Relaxed structures from a DFT study of these cases:
- an O vacancy with added H and OH near the interface of SiO2 on the polar faces of 4H-SiC
- an O vacancy near the interface of SiO2 on the polar faces of 4H-SiC

They can include metastable forms and reference structures, such as a clean host or a free molecule. Learned potentials proposed many of the starting structures, and made any amorphous part.

A periodic cell (C91H10O63Si120), relaxed in r2SCAN:
284
Lattice="11.0972 0 0 -0.4268 11.089 0 -0.8096 0.6209 25.9901" pbc="T T T"
C 4.064 4.625 0.498
C 4.932 1.623 0.634
C 3.172 7.617 0.62
C 7.959 1.032 0.725
C 1.885 2.373 0.749
C 0.973 5.292 0.719
C 6.159 6.854 0.693
C 8.277 9.015 0.698
C 2.317 10.55 0.749
C 10.85 0.1 0.756
C 10.012 3.042 0.774
C 7.033 3.881 0.77
C 9.183 6.056 0.808
C 0.183 8.279 0.794
C 5.303 9.805 0.775
Si 3.626 2.888 1.225
Si 2.755 5.844 1.163
Si 6.595 2.166 1.339
Si 5.739 5.121 1.289
Si 7.854 7.31 1.348
Si 4.878 8.075 1.327
Si 1.895 8.808 1.335
Si 7.033 10.311 1.262
Si 1.459 0.652 1.37
Si 0.605 3.57 1.374
Si 8.737 4.308 1.384
Si -0.225 6.575 1.428
Si 9.983 9.488 1.372
Si 4.033 11.033 1.353
Si 9.632 1.355 1.485
C 2.75 5.835 3.118
C 1.467 0.66 3.249
C 6.593 2.143 3.226
C 3.619 2.89 3.152
C 5.728 5.103 3.188
C 7.875 7.309 3.228
C 4.879 8.062 3.209
C 1.904 8.796 3.222
C 7.033 10.303 3.183
C 4.034 11.027 3.23
C 9.6 1.38 3.319
C 0.617 3.601 3.252
C 8.735 4.348 3.256
C -0.222 6.563 3.281
C 9.999 9.512 3.252
Si 3.184 1.171 3.846
Si 5.309 3.379 3.835
Si 2.338 4.117 3.814
Si 4.448 6.332 3.818
Si 1.495 7.063 3.846
Si 6.592 8.561 3.831
Si 6.17 0.422 3.852
Si 0.209 1.888 3.911
Si 8.297 2.625 3.883
Si 10.444 4.835 3.886
Si 7.438 5.585 3.851
Si 9.581 7.794 3.883
Si 3.606 9.297 3.855
Si 0.619 10.018 3.87
Si 8.726 10.744 3.89
C 6.169 0.413 5.745
C 3.184 1.167 5.747
C 5.31 3.375 5.736
C 2.338 4.119 5.726
C 7.441 5.588 5.743
C 4.453 6.334 5.723
C 1.489 7.065 5.743
C 6.591 8.555 5.731
C 3.607 9.295 5.747
C 0.199 1.891 5.784
C 8.295 2.627 5.764
C 10.44 4.842 5.765
C 9.583 7.798 5.764
C 0.622 10.023 5.762
C 8.723 10.751 5.77
Si 1.482 0.663 6.391
Si 9.579 1.394 6.383
Si 6.584 2.136 6.375
Si 3.608 2.888 6.377
Si 0.634 3.621 6.381
Si 8.726 4.355 6.375
Si 5.73 5.103 6.361
Si 2.76 5.837 6.378
Si -0.222 6.569 6.377
Si 7.867 7.317 6.368
Si 4.884 8.059 6.364
Si 1.907 8.791 6.38
Si 10.009 9.525 6.387
Si 7.014 10.271 6.384
Si 4.035 11.018 6.376
C 5.731 5.106 8.246
C 7.867 7.322 8.248
C 1.482 0.668 8.277
C 9.578 1.396 8.257
C 6.579 2.131 8.26
C 3.606 2.886 8.274
C 0.633 3.624 8.26
C 8.729 4.354 8.25
C 2.758 5.837 8.275
C -0.222 6.573 8.256
C 4.885 8.059 8.259
C 1.907 8.792 8.268
C 10.01 9.531 8.264
C 7.011 10.274 8.271
C 4.032 11.013 8.27
Si 7.873 0.911 8.897
Si 4.871 1.646 8.916
Si 1.901 2.402 8.92
Si 10.026 3.118 8.875
Si 7.006 3.864 8.857
Si 4.037 4.607 8.916
Si 1.052 5.34 8.914
Si 9.156 6.091 8.866
Si 6.163 6.828 8.89
Si 3.187 7.561 8.912
Si 0.196 8.299 8.891
Si 8.297 9.045 8.893
Si 5.306 9.779 8.91
Si 2.329 10.519 8.904
Si -0.66 11.26 8.889
C 10.031 3.107 10.748
C 6.999 3.855 10.718
C 9.152 6.089 10.733
C 7.874 0.914 10.797
C 4.858 1.641 10.832
C 1.892 2.415 10.826
C 4.046 4.611 10.825
C 1.054 5.339 10.815
C 6.164 6.834 10.783
C 3.19 7.566 10.819
C 0.193 8.3 10.771
C 8.297 9.053 10.783
C 5.304 9.78 10.822
C 2.323 10.521 10.796
C -0.658 11.264 10.766
Si 8.723 4.335 11.28
Si 1.467 0.677 11.399
Si 9.6 1.401 11.415
Si 6.583 2.151 11.386
Si 5.783 5.105 11.41
Si -0.245 6.569 11.396
Si 7.877 7.314 11.393
Si 1.891 8.796 11.414
Si 10.017 9.541 11.387
Si 7.016 10.28 11.422
Si 3.589 2.901 11.477
Si 0.59 3.633 11.487
Si 2.763 5.84 11.455
Si 4.898 8.053 11.467
Si 4.012 10.993 11.46
C 8.708 4.262 13.056
C 1.471 0.682 13.258
C 9.607 1.386 13.329
C 6.562 2.143 13.272
C 5.839 5.113 13.29
C -0.249 6.563 13.253
C 7.888 7.329 13.251
C 1.88 8.803 13.292
C 10.018 9.546 13.251
C 7.005 10.293 13.342
C 3.582 2.924 13.437
C 0.548 3.647 13.44
C 2.783 5.859 13.362
C 4.913 8.052 13.422
C 4.004 10.97 13.42
Si 8.31 2.65 13.85
Si 6.142 0.441 13.853
Si 5.348 3.442 13.867
Si 4.551 6.286 13.926
Si 1.419 7.077 13.88
Si 9.599 7.787 13.864
Si 0.609 10.045 13.878
Si 8.749 10.765 13.897
Si 3.143 1.16 13.95
Si 0.209 1.885 13.974
Si 2.234 4.193 14.032
Si 10.18 4.916 13.993
Si 7.719 5.552 13.954
Si 6.665 8.529 13.956
Si 3.545 9.199 14.036
H 8.276 2.618 15.318
C 8.959 5.35 15.301
H 1.26 7.145 15.332
O 9.613 8.098 15.476
O 0.684 10.214 15.528
O 8.697 10.597 15.548
O 5.986 0.895 15.607
O 2.95 1.056 15.592
O 0.404 1.646 15.643
H 5.843 1.899 15.586
O 5.524 3.516 15.552
O 4.788 6.086 15.56
O 7.013 8.588 15.591
O 2.006 4.451 15.658
O 3.341 8.938 15.668
Si 8.505 9.077 16.12
Si 1.52 0.552 16.212
H 9.08 5.86 16.243
Si 5.198 4.83 16.502
H 10.357 1.78 17.047
Si 2.413 5.091 17.088
O 2.464 6.707 17.091
Si 3.053 8.217 17.11
Si 6.204 0.768 17.297
O 3.887 4.478 17.387
O 7.387 1.815 17.473
O 6.281 5.191 17.638
O 6.049 10.327 17.65
O 8.756 9.018 17.697
O 4.501 8.147 17.824
O 1.238 11.495 17.816
O 4.847 1.394 17.898
O 9.996 1.539 17.915
O 2.05 9.069 18.056
O 1.506 4.576 18.327
Si 8.637 2.187 18.442
O 8.755 3.796 18.581
Si 5.579 9.05 18.578
O 8.972 6.528 18.731
Si 8.405 8.037 18.928
Si 1.48 10.313 18.927
O 6.785 8.074 18.997
Si 5.869 5.043 19.237
Si 4.5 2.237 19.263
O 2.934 2.591 19.327
O 5.444 3.502 19.476
Si 8.699 5.123 19.51
Si 1.837 3.719 19.67
H 4.817 5.965 19.653
O 0.07 10.043 19.661
O 8.209 1.436 19.813
O 4.957 9.7 19.897
O 7.205 5.271 20.119
O 2.538 10.624 20.144
O 0.464 3.045 20.204
O 9.015 8.668 20.272
O 4.898 1.228 20.448
O 9.765 4.929 20.705
Si 4.069 10.774 20.692
Si -0.998 9.726 20.833
O 2.415 4.657 20.888
Si 8.686 1.179 21.329
Si -0.553 3.65 21.33
O 9.306 11.029 21.372
O 9.488 2.522 21.768
O 1.054 6.708 21.759
O -0.228 9.025 22.072
O 7.352 0.913 22.226
Si 1.648 5.259 22.191
O 4.555 10.585 22.227
O 0.401 4.239 22.522
Si 0.192 7.642 22.764
Si 5.622 11.492 23.075
O 9.961 6.801 23.203
O 2.539 5.514 23.515
O 5.191 1.537 23.806
O 8.837 4.454 24.09
O 1.14 7.92 24.051
O 4.116 3.691 24.213
O 9.761 2.019 24.315
O 5.088 5.981 24.306
O 3.937 8.171 24.263
O 6.677 8.24 24.27
O 2.393 10.113 24.326
O 8.71 10.362 24.328
O 6.164 10.649 24.327
O -0.002 11.225 24.325
O 2.609 1.583 24.36
Si 9.589 5.873 24.468
Si 3.688 5.167 24.608
Si 4.069 2.194 24.741
Si 5.323 7.505 24.817
Si 2.445 8.557 24.765
Si 7.32 9.657 24.84
Si 1.497 11.312 24.898
Si 9.633 11.613 24.885
Si 8.795 3.115 25.039
O 7.436 2.141 25.314
O -0.093 5.662 25.278
O 8.543 6.755 25.348
H 0.993 3.006 25.644
H 6.256 4.491 25.665
H -0.648 8.853 25.689
H 4.46 10.436 25.673

A periodic cell (C91H10O63Si120), relaxed in r2SCAN:
284
Lattice="11.0972 0 0 -0.4268 11.089 0 -0.8096 0.6209 25.9901" pbc="T T T"
C 4.052 4.628 0.513
C 4.924 1.627 0.649
C 3.161 7.619 0.634
C 7.95 1.035 0.74
C 0.961 5.295 0.733
C 6.148 6.856 0.706
C 8.267 9.019 0.709
C 10.84 0.105 0.766
C 1.876 2.376 0.763
C 10.004 3.045 0.787
C 7.023 3.884 0.784
C 9.173 6.06 0.822
C 0.173 8.281 0.809
C 5.294 9.808 0.788
C 2.307 10.553 0.763
Si 3.616 2.891 1.24
Si 2.744 5.846 1.179
Si 5.729 5.123 1.303
Si 4.868 8.077 1.341
Si 1.885 8.811 1.349
Si 7.023 10.314 1.277
Si 1.449 0.655 1.384
Si 6.586 2.169 1.355
Si 0.595 3.573 1.388
Si 8.727 4.311 1.398
Si -0.236 6.578 1.443
Si 7.844 7.313 1.361
Si 9.973 9.492 1.384
Si 4.025 11.035 1.366
Si 9.623 1.359 1.499
C 2.74 5.835 3.134
C 6.584 2.144 3.241
C 3.61 2.891 3.168
C 5.719 5.104 3.203
C 7.866 7.31 3.242
C 4.869 8.063 3.224
C 1.895 8.796 3.237
C 7.024 10.304 3.198
C 4.025 11.028 3.245
C 1.458 0.661 3.263
C 9.591 1.382 3.334
C 0.608 3.602 3.267
C 8.725 4.349 3.27
C -0.232 6.563 3.296
C 9.99 9.513 3.265
Si 2.329 4.117 3.83
Si 4.439 6.331 3.834
Si 6.583 8.562 3.847
Si 6.161 0.423 3.868
Si 3.175 1.171 3.861
Si 0.199 1.889 3.926
Si 8.288 2.626 3.9
Si 5.3 3.379 3.852
Si 10.434 4.836 3.903
Si 7.428 5.586 3.867
Si 1.485 7.063 3.861
Si 9.571 7.795 3.898
Si 3.597 9.298 3.87
Si 0.609 10.019 3.885
Si 8.716 10.745 3.905
C 2.329 4.117 5.743
C 4.445 6.332 5.74
C 6.583 8.554 5.747
C 6.161 0.412 5.761
C 3.175 1.166 5.762
C 0.19 1.89 5.8
C 8.286 2.626 5.781
C 5.302 3.373 5.753
C 10.43 4.84 5.782
C 7.433 5.587 5.76
C 1.48 7.062 5.759
C 9.574 7.797 5.779
C 3.599 9.294 5.763
C 0.613 10.022 5.777
C 8.715 10.751 5.785
Si 1.473 0.662 6.406
Si 9.569 1.393 6.401
Si 6.576 2.135 6.393
Si 3.6 2.887 6.395
Si 0.625 3.62 6.398
Si 8.716 4.353 6.395
Si 5.722 5.1 6.38
Si 2.752 5.834 6.394
Si -0.232 6.567 6.393
Si 7.858 7.315 6.385
Si 4.876 8.056 6.38
Si 1.898 8.789 6.394
Si 10 9.524 6.402
Si 7.006 10.27 6.401
Si 4.027 11.017 6.392
C 1.472 0.666 8.292
C 9.569 1.393 8.276
C 6.571 2.128 8.28
C 3.599 2.883 8.293
C 0.625 3.621 8.278
C 8.719 4.35 8.272
C 5.723 5.1 8.267
C 2.751 5.832 8.292
C -0.231 6.569 8.273
C 7.858 7.318 8.266
C 4.877 8.054 8.274
C 1.897 8.788 8.281
C 10.001 9.528 8.279
C 7.004 10.272 8.288
C 4.024 11.011 8.287
Si 7.863 0.909 8.921
Si 4.866 1.645 8.936
Si 1.894 2.399 8.938
Si 10.018 3.114 8.896
Si 6.996 3.857 8.885
Si 4.029 4.603 8.937
Si 1.044 5.337 8.931
Si 9.147 6.087 8.886
Si 6.155 6.822 8.911
Si 3.178 7.557 8.926
Si 0.186 8.295 8.905
Si 8.289 9.041 8.91
Si 5.3 9.774 8.923
Si 2.319 10.514 8.913
Si -0.67 11.257 8.904
C 7.866 0.911 10.826
C 1.889 2.411 10.846
C 10.025 3.102 10.77
C 6.99 3.844 10.752
C 4.04 4.607 10.846
C 1.047 5.335 10.832
C 9.143 6.082 10.754
C 6.156 6.824 10.804
C 3.182 7.561 10.832
C 0.183 8.294 10.784
C 8.288 9.047 10.8
C 5.298 9.773 10.83
C 2.312 10.515 10.801
C -0.668 11.258 10.783
C 4.854 1.639 10.855
Si 8.716 4.328 11.306
Si 1.458 0.67 11.404
Si 9.594 1.397 11.438
Si 6.575 2.142 11.435
Si 5.774 5.095 11.447
Si -0.254 6.564 11.412
Si 7.868 7.308 11.413
Si 1.881 8.79 11.422
Si 10.007 9.534 11.403
Si 7.007 10.273 11.44
Si 3.587 2.901 11.502
Si 0.585 3.631 11.506
Si 2.756 5.836 11.474
Si 4.891 8.047 11.479
Si 4.003 10.984 11.455
C 8.7 4.253 13.082
C 1.46 0.671 13.266
C 6.558 2.123 13.347
C 5.828 5.096 13.327
C -0.257 6.557 13.269
C 7.876 7.321 13.271
C 1.868 8.795 13.3
C 10.007 9.537 13.269
C 9.609 1.379 13.356
C 2.777 5.855 13.38
C 4.904 8.048 13.428
C 6.995 10.284 13.358
C 3.987 10.958 13.389
C 3.58 2.918 13.467
C 0.547 3.645 13.46
Si 6.118 0.413 13.876
Si 3.133 1.151 13.907
Si 8.312 2.642 13.889
Si 1.41 7.07 13.894
Si 9.586 7.775 13.887
Si 0.598 10.032 13.888
Si 8.74 10.758 13.915
Si 0.215 1.884 13.987
Si 5.353 3.423 13.969
Si 10.173 4.913 14.012
Si 7.706 5.543 13.977
Si 4.546 6.284 13.95
Si 6.653 8.523 13.973
Si 3.533 9.189 14.031
Si 2.233 4.192 14.058
C 8.957 5.362 15.317
H 1.252 7.147 15.345
H 8.322 2.635 15.353
O 9.6 8.102 15.497
O 0.684 10.207 15.539
O 3.033 0.966 15.58
O 5.496 3.59 15.618
O 4.765 6.15 15.59
O 6.993 8.593 15.61
O 8.682 10.597 15.566
O 5.708 0.536 15.66
H 4.702 0.612 15.716
O 0.485 1.659 15.652
O 2.015 4.46 15.685
O 3.33 8.963 15.672
Si 8.486 9.076 16.14
Si 1.557 0.53 16.219
H 9.079 5.869 16.26
Si 5.184 4.894 16.538
H 10.402 1.807 17.067
Si 2.403 5.119 17.115
O 2.442 6.738 17.11
Si 3.065 8.234 17.118
Si 6.2 0.767 17.288
O 7.422 1.773 17.339
O 3.88 4.547 17.443
O 6.262 5.266 17.679
O 8.728 9.014 17.717
O 4.525 8.175 17.808
O 6.085 10.374 17.814
O 1.271 11.505 17.821
O 4.853 1.426 17.88
O 10.007 1.551 17.914
O 2.079 9.093 18.078
O 1.491 4.587 18.345
Si 8.615 2.177 18.384
O 8.704 3.787 18.533
Si 5.574 9.053 18.639
O 8.95 6.513 18.705
Si 8.391 8.018 18.94
Si 1.483 10.324 18.946
O 6.775 8.068 19.056
Si 4.515 2.245 19.26
O 2.952 2.606 19.334
Si 5.867 5.058 19.272
O 5.466 3.502 19.476
Si 8.689 5.104 19.48
Si 1.842 3.722 19.68
H 4.816 5.957 19.74
O 0.061 10.047 19.65
O 8.164 1.441 19.761
O 4.882 9.624 19.962
O 7.218 5.261 20.141
O 0.484 3.016 20.211
O 2.509 10.656 20.18
O 9.038 8.624 20.277
O 4.92 1.204 20.416
O 9.782 4.902 20.649
Si 4.048 10.77 20.714
Si 10.09 9.718 20.823
O 2.404 4.663 20.902
Si 8.653 1.177 21.28
Si -0.556 3.63 21.309
O 9.262 11.017 21.321
O 9.471 2.508 21.729
O 1.036 6.712 21.771
O -0.235 9.041 22.076
O 7.33 0.918 22.198
Si 1.625 5.26 22.201
O 4.524 10.617 22.253
O 0.375 4.236 22.513
Si 0.177 7.653 22.771
Si 5.615 11.511 23.081
O 9.947 6.812 23.214
O 2.511 5.512 23.53
O 5.2 1.562 23.822
O 8.826 4.46 24.104
O 1.125 7.928 24.06
O 4.097 3.697 24.227
O 9.749 2.025 24.318
O 5.068 5.986 24.317
O 3.923 8.176 24.276
O 6.661 8.248 24.282
O 2.381 10.116 24.342
O 8.705 10.365 24.339
O 6.165 10.663 24.326
O -0.009 11.236 24.336
O 2.609 1.582 24.372
Si 9.577 5.881 24.48
Si 3.668 5.173 24.621
Si 4.065 2.201 24.755
Si 5.309 7.509 24.829
Si 2.431 8.56 24.778
Si 7.311 9.665 24.848
Si 1.489 11.317 24.912
Si 9.623 11.621 24.893
Si 8.787 3.12 25.051
O 7.43 2.142 25.329
O -0.105 5.669 25.29
O 8.53 6.761 25.361
H 0.985 3.009 25.658
H 6.245 4.493 25.679
H -0.657 8.855 25.703
H 4.452 10.438 25.685

A periodic cell (C91H10O63Si120, charge +1, net moment 1 μB), relaxed in r2SCAN:
284
Lattice="11.0972 0 0 -0.4268 11.089 0 -0.8096 0.6209 25.9901" pbc="T T T"
C 4.058 4.636 0.5
C 4.928 1.636 0.641
C 3.168 7.624 0.618
C 7.958 1.04 0.727
C 0.97 5.301 0.719
C 6.156 6.862 0.691
C 8.272 9.027 0.69
C 2.315 10.559 0.748
C 10.848 0.111 0.753
C 1.883 2.382 0.75
C 10.011 3.052 0.776
C 7.031 3.889 0.769
C 9.181 6.066 0.805
C 0.18 8.288 0.793
C 5.301 9.815 0.773
Si 3.622 2.9 1.226
Si 2.751 5.853 1.163
Si 6.594 2.175 1.338
Si 5.736 5.13 1.285
Si 7.851 7.32 1.341
Si 4.875 8.084 1.323
Si 1.893 8.817 1.331
Si 7.031 10.32 1.261
Si 1.457 0.661 1.367
Si 0.603 3.579 1.373
Si 8.735 4.317 1.381
Si -0.228 6.584 1.426
Si 9.98 9.498 1.365
Si 4.031 11.042 1.351
Si 9.63 1.365 1.484
C 2.748 5.842 3.122
C 1.466 0.668 3.249
C 6.592 2.151 3.228
C 3.617 2.899 3.156
C 5.727 5.11 3.189
C 7.874 7.317 3.226
C 4.877 8.069 3.209
C 1.903 8.802 3.223
C 9.997 9.519 3.25
C 7.031 10.31 3.184
C 4.032 11.035 3.232
C 9.599 1.388 3.321
C 0.616 3.609 3.255
C 8.733 4.355 3.256
C -0.224 6.569 3.282
Si 6.169 0.429 3.849
Si 3.182 1.178 3.843
Si 5.307 3.386 3.833
Si 2.336 4.125 3.813
Si 7.436 5.592 3.847
Si 4.447 6.338 3.816
Si 1.493 7.07 3.843
Si 6.591 8.568 3.827
Si 0.208 1.895 3.909
Si 8.296 2.632 3.881
Si 10.442 4.842 3.885
Si 9.579 7.801 3.878
Si 3.605 9.305 3.852
Si 0.617 10.025 3.866
Si 8.724 10.751 3.886
C 6.168 0.418 5.747
C 3.183 1.173 5.75
C 5.309 3.38 5.74
C 2.337 4.123 5.732
C 7.44 5.592 5.745
C 4.453 6.338 5.727
C 1.488 7.069 5.746
C 6.591 8.56 5.732
C 3.607 9.301 5.749
C 0.199 1.897 5.788
C 8.294 2.632 5.767
C 10.438 4.847 5.769
C 9.582 7.804 5.765
C 0.621 10.029 5.763
C 8.723 10.757 5.771
Si 1.482 0.669 6.388
Si 9.578 1.399 6.38
Si 6.583 2.141 6.373
Si 3.608 2.893 6.377
Si 0.633 3.626 6.379
Si 8.723 4.359 6.373
Si 5.729 5.106 6.36
Si 2.76 5.841 6.375
Si -0.224 6.574 6.372
Si 7.866 7.321 6.361
Si 4.883 8.063 6.359
Si 1.906 8.796 6.375
Si 10.01 9.531 6.38
Si 7.013 10.276 6.379
Si 4.035 11.024 6.373
C 7.866 7.322 8.248
C 1.481 0.674 8.282
C 9.577 1.4 8.261
C 6.577 2.134 8.266
C 3.607 2.889 8.284
C 0.633 3.627 8.267
C 8.725 4.354 8.259
C 5.731 5.106 8.256
C 2.758 5.839 8.28
C -0.224 6.575 8.26
C 4.884 8.061 8.259
C 1.906 8.796 8.269
C 10.012 9.535 8.263
C 7.012 10.278 8.273
C 4.032 11.02 8.275
Si 7.871 0.917 8.895
Si 4.873 1.651 8.922
Si 1.903 2.406 8.921
Si 10.026 3.12 8.873
Si 7.003 3.861 8.865
Si 4.035 4.609 8.918
Si 1.052 5.344 8.91
Si 9.154 6.092 8.859
Si 6.161 6.829 8.884
Si 3.185 7.564 8.905
Si 0.196 8.302 8.883
Si 8.3 9.046 8.879
Si 5.305 9.782 8.901
Si 2.329 10.523 8.899
Si -0.66 11.264 8.883
C 6.996 3.846 10.743
C 9.149 6.083 10.737
C 7.874 0.919 10.805
C 1.899 2.419 10.839
C 10.033 3.108 10.756
C 4.044 4.613 10.838
C 1.053 5.344 10.823
C 6.162 6.832 10.786
C 3.188 7.567 10.818
C 0.194 8.299 10.771
C 8.303 9.048 10.772
C 5.304 9.782 10.814
C 2.323 10.524 10.797
C -0.657 11.268 10.769
C 4.862 1.646 10.854
Si 8.722 4.329 11.273
Si 1.47 0.679 11.397
Si 9.599 1.401 11.412
Si 6.581 2.141 11.423
Si 5.776 5.101 11.414
Si -0.249 6.573 11.383
Si 7.875 7.314 11.371
Si 4.893 8.058 11.449
Si 1.893 8.799 11.407
Si 10.02 9.543 11.368
Si 7.023 10.275 11.392
Si 3.595 2.906 11.498
Si 0.595 3.634 11.477
Si 2.763 5.845 11.457
Si 4.012 10.995 11.457
C 8.71 4.272 13.065
C 10.028 9.557 13.243
C 1.476 0.687 13.258
C 9.61 1.389 13.339
C 5.831 5.103 13.308
C -0.27 6.575 13.261
C 7.896 7.321 13.254
C 1.876 8.804 13.288
C 7.024 10.278 13.287
C 6.573 2.123 13.366
C 2.78 5.866 13.37
C 4.91 8.058 13.403
C 4.005 10.973 13.414
C 3.589 2.93 13.471
C 0.552 3.653 13.453
Si 9.599 7.836 13.828
Si 6.155 0.392 13.858
Si 8.324 2.644 13.869
Si 10.227 4.906 13.93
Si 7.649 5.55 13.88
Si 4.544 6.303 13.938
Si 1.42 7.086 13.892
Si 6.652 8.539 13.909
Si 0.619 10.053 13.877
Si 8.752 10.761 13.883
Si 3.15 1.161 13.96
Si 0.216 1.879 13.98
Si 5.354 3.423 13.968
Si 3.539 9.205 14.031
Si 2.247 4.202 14.058
H 8.391 2.778 15.339
C 8.937 5.332 15.303
H 1.243 7.155 15.341
O 9.512 8.007 15.462
O 0.664 10.21 15.527
O 8.73 10.569 15.535
O 2.949 1.026 15.593
O 0.409 1.65 15.642
O 5.548 3.619 15.604
O 4.786 6.166 15.57
O 6.934 8.72 15.578
O 5.776 11.229 15.642
O 1.996 4.478 15.675
O 3.338 8.944 15.658
H 6.124 10.29 15.752
Si 8.488 9.067 16.124
Si 1.516 0.545 16.218
H 8.952 5.473 16.377
Si 5.189 4.911 16.53
H 10.379 1.761 17.054
Si 2.399 5.125 17.112
O 2.436 6.743 17.101
Si 3.064 8.239 17.117
Si 6.204 0.735 17.273
O 7.41 1.763 17.35
O 3.882 4.551 17.41
O 4.831 1.466 17.667
O 6.273 5.288 17.661
O 8.691 8.98 17.695
O 4.532 8.165 17.789
O 1.213 11.508 17.818
O 9.99 1.517 17.907
O 6.024 10.386 17.957
O 2.085 9.112 18.064
O 1.5 4.575 18.337
Si 8.612 2.168 18.384
O 8.724 3.788 18.472
O 8.935 6.491 18.686
Si 5.532 9.011 18.713
Si 8.374 7.993 18.943
Si 1.457 10.331 18.938
Si 4.529 2.206 19.113
O 6.76 8.041 19.078
O 2.98 2.59 19.286
Si 5.883 5.014 19.253
O 5.497 3.448 19.37
Si 8.704 5.076 19.468
O 0.038 10.023 19.63
Si 1.871 3.701 19.668
H 4.824 5.891 19.742
O 8.17 1.47 19.772
O 4.784 9.476 20.044
O 7.231 5.202 20.128
O 4.999 1.094 20.175
O 0.519 2.988 20.2
O 2.477 10.682 20.168
O 9.033 8.604 20.264
O 9.809 4.868 20.616
Si 4.027 10.751 20.677
Si 10.081 9.703 20.817
O 2.432 4.649 20.882
Si 8.662 1.18 21.284
Si -0.52 3.609 21.299
O 9.244 10.998 21.306
O 9.509 2.492 21.73
O 1.048 6.707 21.74
O -0.234 9.031 22.061
O 7.332 0.946 22.193
Si 1.649 5.261 22.177
O 4.487 10.726 22.222
O 0.405 4.232 22.493
Si 0.192 7.643 22.752
Si 5.616 11.545 23.073
O 9.963 6.8 23.193
O 2.528 5.532 23.505
O 5.231 1.595 23.843
O 1.139 7.923 24.038
O 8.836 4.462 24.09
O 4.082 3.705 24.211
O 9.769 2.035 24.308
O 5.079 5.988 24.306
O 3.936 8.181 24.259
O 6.676 8.246 24.269
O 2.388 10.115 24.325
O 8.702 10.382 24.32
O 6.154 10.648 24.287
O -0.003 11.235 24.323
O 2.622 1.579 24.355
Si 9.589 5.881 24.465
Si 3.673 5.184 24.605
Si 4.066 2.213 24.751
Si 5.321 7.512 24.813
Si 2.441 8.561 24.759
Si 7.313 9.671 24.826
Si 1.497 11.317 24.895
Si 9.631 11.628 24.879
Si 8.8 3.124 25.038
O 7.451 2.137 25.318
O -0.093 5.67 25.277
O 8.547 6.766 25.346
H 0.993 3.016 25.645
H 6.254 4.499 25.664
H -0.649 8.86 25.688
H 4.459 10.446 25.671
